[r²SCAN] Ti2Nb2In (space group C2/m, #12): electrons per atom (filled shells, In 5p) = 2.6, band centre from the Fermi level (filled shells, In 5p) = -2.74 eV
[r²SCAN] Li3ScRh2O6 (space group C2/m, #12): energy above hull = 1 meV/atom, cohesive energy = 5.09 eV/atom, density = 5.35 g/cm³
[r²SCAN] Ca2Au3InAl4 (space group P-4m2, #115): shear modulus = 29.1 GPa, Young's modulus = 78.1 GPa, Poisson ratio = 0.34, density = 7.16 g/cm³, hydrostatic bulk modulus = 81.4 GPa, universal anisotropy index = 0.23
[r2SCAN+rVV10] C10H9ClO2 (space group P-1): electrons per atom (filled shells, C 2p) = 2.7, band centre from the valence band top (filled shells, C 2p) = -4.75 eV, electrons per atom (filled shells, H 1s) = 0.6, band centre from the valence band top (filled shells, H 1s) = -5.45 eV, electrons per atom (filled shells, O 2p) = 4.6, band centre from the valence band top (filled shells, O 2p) = -4.39 eV
[r²SCAN] Ba2Rh2Zn3 (space group C2/m, #12): absorption of a small sphere in water (400 to 700 nm) = 21 μm²/μm³, absorption of a small sphere in water (700 to 1350 nm) = 6.0 μm²/μm³
[r²SCAN] YNi5Sb3 (space group Cmcm, #63): theoretical band gap with spin-orbit coupling = 0.00 eV
[r2SCAN+rVV10] Rb2HfS4 (space group Pbca, #61): nearest neighbours (S–S) = 2.11 Å, nearest neighbours (Hf–S) = 2.47 Å, nearest neighbours (Rb–S) = 3.16 Å
[r2SCAN+U] La2NiFeO6 (space group C2/m): resistivity times mean free path along worst axis = 45.0 ×10⁻¹⁶ Ω m², spin polarisation of current = 100 %
[r2SCAN+U] KSrFeCmO6 (space group F-43m): permittivity at 633 nm (ε1) = -1.4, permittivity at 633 nm (ε2) = 7.3
[r2SCAN+U] AgNiAlF6 (space group P-31c, #163): effective density of valence states at 300 K = 1.9e+21 per cm³, distance to the next valence band of its spin = 0.00 eV, distance to the valence top of the other spin = 0.03 eV
[r²SCAN] Ca2Al3Ge (space group R-3m, #166): states at the Fermi level per eV per atom of its element (Ca 3d) = 0.35, states at the Fermi level per eV per atom of its element (Al 3p) = 0.30, states at the Fermi level per eV per atom of its element (Ge 4s) = 0.024, states at the Fermi level per eV per atom of its element (Ge 4p) = 0.30
[r²SCAN] CeRhIn (space group P-62m, #189): magnetic moment = 0.31 μB/atom
[r²SCAN] La2Pt3Sn (space group P63/mmc, #194): reflectance (450 nm) = 52 %, reflectance (550 nm) = 45 %, reflectance (633 nm) = 53 %, reflectance (650 nm) = 53 %
[r2SCAN+rVV10] antimony sulfochloride (space group Pnma, #62): electrons per atom (filled shells, Sb 5s) = 1.9, band centre from the valence band top (filled shells, Sb 5s) = -7.72 eV, electrons per atom (filled shells, Sb 5p) = 2.2, electrons per atom (filled shells, S 3p) = 4.5, band centre from the valence band top (filled shells, S 3p) = -2.60 eV, electrons per atom (filled shells, Cl 3p) = 5.5
[r²SCAN] Ba3Zn3Ga (space group C2/m): field gradient Vzz (Ga) = -2.70 ×10²¹ V/m², field gradient's asymmetry (Ga) = 0.25, quadrupole coupling size (Ga) = 11.2 MHz, highest NQR line (Ga) = 5.64 MHz
[r²SCAN] Eu(OH)Br (space group C2/m, #12): electrons per atom (filled shells, H 1s) = 0.3, band centre from the valence band top (filled shells, H 1s) = -9.05 eV, electrons per atom (filled shells, Br 4p) = 5.4, band centre from the valence band top (filled shells, Br 4p) = -5.38 eV